Calculated properties

| Formula | Space group | Case | Method | Remark | Result |
|---|---|---|---|---|---|
| BaCa2MgSe4 | Cmcm, #63 | - | r2SCAN+rVV10 | has imaginary modes | most imaginary phonon frequency -30 cm-1; highest phonon frequency 345 cm-1; highest longitudinal phonon frequency at gamma 345 cm-1 |
| vanadyl arsenate | Pnma, #62 | electron carriers | r2SCAN with spin–orbit coupling | The electrons are so heavy that they may hop rather than move in bands, which the calculation assumes | Seebeck coefficient at 300 K (doping 1e+18 per cm³) -726 μV/K; Seebeck coefficient at 300 K (doping 1e+19 per cm³) -528 μV/K; Seebeck coefficient at 300 K (doping 1e+20 per cm³) -330 μV/K; Seebeck coefficient at 300 K (doping 1e+21 per cm³) -134 μV/K |
| ZnV2O4 | I41/a, #88 | T/K = 600 | r2SCAN+U | - | lattice thermal conductivity 12 W/(m K); isotopically pure lattice thermal conductivity 12 W/(m K); lattice thermal conductivity in 100 nm grains 6.9 W/(m K); lattice thermal diffusivity 3.2 mm²/s; isochoric heat capacity 3.61 MJ/(m³ K); heat capacity weighted anharmonic linewidth percent of frequency 2.1 |
| Ag3Rh(PO4)2 | C2/m, #12 | electron carriers | r2SCAN with spin–orbit coupling | - | Seebeck coefficient at 600 K (doping 1e+18 per cm³) -637 μV/K; Seebeck coefficient at 600 K (doping 1e+19 per cm³) -442 μV/K; Seebeck coefficient at 600 K (doping 1e+20 per cm³) -271 μV/K; Seebeck coefficient at 600 K (doping 1e+21 per cm³) -144 μV/K |
| AlPS4 | I-4 | - | DFT-r2SCAN | - | static permittivity 7 |
| ordered Bi2Se0.5S2.5 | C2/m, #12 | electron carriers | r2SCAN with spin–orbit coupling | The undoped crystal's own electrons and holes change the coefficient by 10 μV/K or more up to 10¹⁸ per cm³ at 300 K, up to 10¹⁹ at 600 K and up to 10²⁰ at 900 K, and the second set's often at heavier doping and lower temperature too. Those values hang on the gap, and on giving electrons and holes the same relaxation time. r2SCAN usually makes a gap too narrow. HSE06 gives these bands a gap of 0.44 eV | Seebeck coefficient at 900 K (doping 1e+18 per cm³) -163 μV/K; Seebeck coefficient at 900 K (doping 1e+19 per cm³) -170 μV/K; Seebeck coefficient at 900 K (doping 1e+20 per cm³) -158 μV/K; Seebeck coefficient at 900 K (doping 1e+21 per cm³) -58 μV/K |
| stannite-type Cu2FeGeSe4 | - | - | r2SCAN and PBEsol+U | - | elastic constant (C11) 91.5 GPa; elastic constant (C12) 60.9 GPa; elastic constant (C13) 55.1 GPa; elastic constant (C33) 89.6 GPa; elastic constant (C44) 37.1 GPa; elastic constant (C66) 41.9 GPa |
| NdTeCl | P4/nmm, #129 | - | r2SCAN+rVV10 | - | rms displacement at 298 K (Nd, c) 0.086 Å; rms displacement at 298 K (Nd, perpendicular to c) 0.088 Å; rms displacement at 298 K (Te, c) 0.084 Å; rms displacement at 298 K (Te, perpendicular to c) 0.091 Å; rms displacement at 298 K (Cl, c) 0.098 Å; rms displacement at 298 K (Cl, perpendicular to c) 0.094 Å |
| BaAuZn2Ge | I4mm, #107 | - | DFT-r2SCAN | - | plasma energy 4.9 eV; root mean square Fermi speed 0.78 ×10⁶ m/s; states of both spins at Fermi level 0.33 per eV per atom; electron phonon coupling lambda 0.47; transport electron phonon coupling 0.47; phonon energy below which half of the transport coupling lies 8.5 meV |
| HoPS | Pnma, #62 | - | DFT-r2SCAN | - | mean on site force constant (Ho) 140 N/m; mean on site force constant (P) 153 N/m; mean on site force constant (S) 132 N/m |
| Sr3V2O3S4 | P63, #173 | - | DFT-r2SCAN | - | mean phonon frequency 256 cm-1; Debye temperature of the mean phonon frequency 491 K; widest phonon gap 324 cm-1; zero point energy 47.6 meV/atom; isochoric specific heat at 298 K 0.474 J/(g K) |
| iron(II) titanate | P1, #1 | - | r2SCAN+U and HSE06 | - | largest shear thickness coupling k2 0.7 %; largest clamped film e31f 0.33 C/m²; largest harvesting figure 0.7 GPa |